Computed values

1. PdMnAs (space group Pnma): r²SCAN with spin-orbit coupling in second variation magnetocrystalline anisotropy constant K (r2SCAN) 0.26 MJ/m³, magnetocrystalline anisotropy energy per magnetic atom (r2SCAN) 0.078 meV, r2SCAN orbital moment on the atom with the largest magnetic moment 0.003 μB
2. BiMn₂Sb (space group P6̄m2): r²SCAN with spin-orbit coupling in second variation magnetocrystalline anisotropy constant K (r2SCAN) 2.47 MJ/m³, magnetocrystalline anisotropy energy per magnetic atom (r2SCAN) 0.710 meV, r2SCAN orbital moment on the atom with the largest magnetic moment 0.042 μB